{"formula": "GeSe2", "sg": "I-42d", "case": "+0.8% biaxial strain in the (001) plane", "xc": "DFT-PBEsol", "electron effective mass [m₀]": 0.55}
{"formula": "Na3SbCo2O6", "sg": "C2/m", "case": "spins parallel", "xc": "DFT-PBEsol", "magnetic moment [μ_B/atom]": 0.50}
{"formula": "MnSnGe", "sg": "I4mm", "case": "spins up-down-up-down", "xc": "DFT-PBEsol", "remark": "doubtful", "density of states N(E) averaged over approximately EF ± 0.4 eV [states/eV per atom]": 0.626, "relative total energy (ferromagnetic start = 0) [meV per Mn atom]": 8.206}
{"formula": "ZnIr3V2", "sg": "P4/mmm, #123", "xc": "DFT-PBEsol", "volume [Å³ per atom]": 13.5}
{"formula": "NaAuC2", "sg": "P4/mmm", "case": "-1% biaxial strain in the (001) plane", "xc": "DFT-r2SCAN", "strain-induced change in total energy [meV per atom]": 0.686, "mean biaxial stress (tension positive) [GPa]": -0.621}
{"formula": "Zr4N3", "sg": "R-3m", "xc": "DFT-PBEsol", "density of states N(E) averaged over approximately EF ± 0.2 eV [states/eV per atom]": 0.581}
{"formula": "MnCrMo2", "sg": "Fm-3m, #225", "xc": "MACE-MPA-0 (machine-learned potential)", "frequency of the lowest Γ-point optical mode (negative values denote imaginary frequencies) [cm^-1]": 186.3}
{"formula": "Ca4P2HBr", "sg": "R-3m, #166", "xc": "PET-OMat-S+D3(BJ) (machine-learned potential)", "remark": "without LO-TO splitting", "highest-frequency Γ mode without LO–TO splitting [cm^-1]": 720}
{"formula": "Ta2N", "sg": "P-31m, #162", "case": "uniaxial strain ε = +2.4% along [1-100]", "xc": "DFT-HSE06", "density of states N(E) averaged over approximately EF ± 0.2 eV [states/eV per atom]": 0.275, "strain-induced change in total energy [meV per atom]": 9.045, "σ (uniaxial, tension positive) [GPa]": 9.438}
{"formula": "CrGe2", "sg": "P6222", "xc": "AM05", "remark": "doubtful: the gap is so narrow that the bands may be inverted", "directionally averaged hole effective mass (harmonic mean) [m₀]": 1.127}
{"formula": "NbSn2TiSe8", "sg": "P3m1, #156", "case": "-3% (0001) biaxial strain", "xc": "HSE06+D3(BJ)", "calculated band gap [eV]": 0.00}
{"formula": "Zr3S3Se2Te", "sg": "P3m1, #156", "case": "-1.6% (0001) biaxial strain", "xc": "GFN1-xTB (tight binding)", "calculated band gap [eV]": 0.00}